Calculated properties

- Br-terminated Si(100)-(2×1), one Br per dimer atom, etch step (*Si)2(*SiBr)SiBr + HBr(g) → (*Si)(*SiBr)SiBr2 + *SiH (HBr breaking the Si-Si back bond), 1.18 nm² supercell: HSE06-D3(BJ)//r2SCAN+rVV10 (remark: not checked against measurements) E$_{ads}$ before reaction (negative = bound) -0.22 eV, reaction energy relative to the separated reactants, at the most favorable site found 0.52 eV
- amorphous SiO$_2$ film surface with an areal OH density of 4.1/nm², methoxo(methyl)bis(methylcyclopentadienyl)hafnium adsorbed on a full inhibitor layer of trimethoxy(propyl)silane (bound by Si(nPr)(OMe)3 + H* → SiC5H13O2* + CH4O; 2.8 per nm²), less one molecule per cell,, surface cell area 1.45 nm²: rev-vdW-DF2//r2SCAN+rVV10 (remark: not checked against measurements; one patch of a glass that a learned potential made; the slab has a lower form) ΔE$_{ads}$ for the molecularly adsorbed state (negative = stable) -0.77 eV
- clean m-HfO$_2$($\bar{1}$11), intact adsorbed PH3, surface coverage 0.76 nm⁻²: r2SCAN on r2SCAN+rVV10 geometries adsorbate-induced VL shift vs. the surface before adsorption -0.50 eV
- low-density non-crystalline InGaZnO$_4$ (mass density 5.24 g/cm³), Ga atom (bonded to 4 O; 2.39 Å from the defect) at an O vacancy holding two H (charge +2; as one H on metal and a hydroxyl; the missing O was bonded to 2 In and 2 Zn; nearest metals Zn at 1.9 Å, Zn at 2.0 Å, In at 2.3 Å, In at 2.7 Å and Ga at 3.5 Å): HSE06 on r2SCAN geometries (remark: such values missed their lab check; a learned potential made the glass) ⁷¹Ga quadrupole coupling C_Q (eQV_zz/h) 13.8 MHz
- AlH$_3$Cl(a) → AlH$_3$(a) + Cl(a) on the W(110) facet: r2SCAN+rVV10//rev-vdW-DF2 (remark: this method puts whole depositions too far uphill) reaction energy for separately adsorbed reactants and products -0.03 eV
- one Mg atom on free-standing pristine monolayer 1H-TaS2: rev-vdW-DF2 (remark: not checked against measurements) penetration barrier through the sheet from the landing site 4.23 eV
- fcc iridium (space group Fm$\bar{3}$m, cubic), interstitial F (F$_{\mathrm{i}}$) diffusion, path: the lowest for long-range travel: RPBE (remark: the same calculation in PBEsol missed its lab check) lowest principal value of the elastic dipole difference, saddle point minus orientation-averaged ground state (positive = expansive) -2.2 eV, middle principal value of the elastic dipole difference between the transition state and the orientational average of the ground state, positive for expansion 0.2 eV, largest principal value of the saddle-point elastic dipole tensor relative to the orientationally averaged ground-state dipole tensor (positive for lattice expansion) 3.0 eV
- Ru(0001) surface with a 1/4 ML p(2×2) oxygen adlayer in hcp hollow sites, surface Ru atom (bonded to 9 Ru, and to O and C of the adsorbate; 1.2 Å below the adsorbate-free surface's top heavy atom; one of 2 alike) beside the adsorbed product of the step Ru(dmbd)(CO)3 → C9H9O3Ru* + H* (Ru(dmbd)(CO)3 dissociates at a C-H bond of one of the diene's methyls; dmbd = 2,3-dimethylbutadiene), surface coverage 0.99 nm⁻²: PBEsol ΔSCF on r2SCAN+rVV10 geometries (remark: its lab check passed, but had no case like this; the product may have lower forms) Fermi-referenced Ru 3d5/2 XPS binding energy calibrated to a single measured peak 279.87 eV, binding energy offset of the ruthenium 3d5/2 photoemission peak from the substrate's own peak -0.12 eV
- the reaction Mo(NH2)Cl2* + H* → Mo(NH2)Cl* + HCl* on Mo/N-terminated β-Mo2N(001): r2SCAN+rVV10//rev-vdW-DF2 (remark: this method puts whole depositions too far uphill; the program warned about an electronic state) reaction energy for separately adsorbed reactants and products 1.91 eV
- gaseous PH2(OH), name: hydroxyphosphine: binary-encounter-Bethe (BEB) theory on Hartree-Fock orbitals with an ωB97M-V threshold (remark: not checked against measurements) 70 eV total electron ionisation (EI) cross-section 5.79 Å², 100 eV total electron ionisation (EI) cross-section 5.64 Å², 200 eV total electron ionisation (EI) cross-section 4.48 Å², 500 eV total electron ionisation (EI) cross-section 2.63 Å², 1000 eV total electron ionisation (EI) cross-section 1.60 Å²
- Ni vacancy on Si-terminated fluorite NiSi2(311), bulk-terminated, minimum-surface-energy termination: r2SCAN + transition-state theory with r2SCAN vibrations (remark: this method missed its lab check on pure metals' adatoms; its lowest form is Si vacancy plus Si on Ni's site; a lower path may exist; a lower form of the defect may exist; may depend on the cell's size; this ideal face wouldn't be stable in equilibrium) log10 of the surface-defect hopping diffusivity in cm²/s at 300 °C, parallel to [0$\bar{1}$1] -16.8
- gaseous Ni(allyl)2, name: bis(allyl)nickel: ωB97X-D3(BJ) zero-point vibrational energy 3.872 eV